Calculated properties

With binary-encounter-Bethe (BEB) theory on G0W0 levels//ωB97X-D3(BJ), we obtain for gaseous GaHF (name: fluorohydridogallium) (remark: this method missed its lab check) a total electron-impact ionization cross section at the peak of 4.82 Å². Calculations on the third intermediate in the aqueous cleavage of the Si-O bond of SiF3-OTi(OH)3 (a cluster model of a silicate of Ti) by HF2⁻ (3 further explicit waters, etchant at 1 mol/L, associative path; at this point: adduct) with B3LYP-D4/C-PCM yield a distance between the central Si and the leaving O of 1.810 Å. Calculations on the AlCl2I* → AlClI* + Cl* step on the (101) face of Al/Cu-terminated θ-CuAl2 with rev-vdW-DF2 yield a TS Al···Cl distance (bond cleavage) of 3.05 Å, a magnitude of the imaginary frequency at the transition state in the rigid-slab approximation of 83 cm^-1, a net adsorbate charge at the transition state from Bader analysis of -0.42 e and a ΔE_ZPE‡ for the forward reaction of -0.01 eV. With HSE06, we obtain for Cu on Zn's site next to N on O's site in wurtzite ZnO (P63mc) (charge -1, spin 1/2, about C3v symmetry, nucleus: N with 1 Cu at 1.87 Å and 3 Zn at 1.92 Å, part of the defect, 1.87 Å from the atom with the most spin) a nitrogen-14 hyperfine interaction tensor eigenvalue closest to zero of 11.2 MHz, an intermediate-magnitude principal value of the ¹⁴N hyperfine tensor of 11.2 MHz, a ¹⁴N hyperfine A-tensor eigenvalue with the largest absolute value of 37.8 MHz and a core polarisation term of the ¹⁴N isotropic HFCC of -8.52 MHz. Calculations on the etch step (*Ge)GeH2Cl → *GeH + GeHCl(g) (GeHCl leaving) on H/Ge(111) at a coverage of one H on every top-layer Ge atom (supercell cross-section 1.25 nm²) with r2SCAN+rVV10 yield a length of the new germanium–hydrogen bond in the reaction product of 1.54 Å. Calculations on the aqueous cleavage of the Si-O bond of SiF3-OSiF3 (a cluster model of SiO2) by HF (3 further explicit waters, etchant at 1 mol/L, associative path) with ωB97M-V/C-PCM//B3LYP-D4 (remark: this method missed its lab check) yield a Gibbs free energy change from the separated reactants to the product complex at 25 °C of 3.0 kJ/mol. Calculations on interstitial Ar in MoN (Pnma) (Ar takes a site of N and pushes that atom out, under 1 bar of Ar, if no compound forms) with r2SCAN+rVV10 on rescaled r2SCAN geometries (remark: not checked against measurements; the defect's cell may have distorted, which slightly raises its energy; the small cell strains the interstitial, raising its energy) yield a log₁₀ solubility of Ar (Ar/host atomic ratio) at 100 °C of -178.6, a log₁₀ solubility of Ar (Ar/host atomic ratio) at 400 °C of -102.1 and a log₁₀ solubility of Ar (Ar/host atomic ratio) at 800 °C of -66.7. With DD-PBE0 on HSE06 geometries, we obtain for a defect pair of zirconium-site aluminum and oxygen-site carbon in m-ZrO2 (0 charge state, spin-1/2, at the O site with 3 Zr neighbors at an average distance of 2.09 Å, near-C1 symmetry) (remark: this charge is never the stable one) a total spin population on the Al atoms of 0.01 electrons, a total spin population on the C atoms of 0.72 electrons, a total spin population on the O atoms of 0.21 electrons and a total spin population on the Zr atoms of 0.06 electrons.